Simulation summary

* bare GaAs(110) slab, etch step *Ga + *AsH2 + HF(g) → *Ga-F + AsH3(g) (HF turning AsH2 into AsH3; once the site has reacted with 2 HF), 1.35 nm² slab model: r2SCAN+rVV10 (remark: charges from the smooth valence density) Bader charge of the reacting As atom at the transition state 0.34 e, Bader charge of the reacting F atom at the transition state -0.73 e, Bader charge of the reacting H atom at the transition state 0.32 e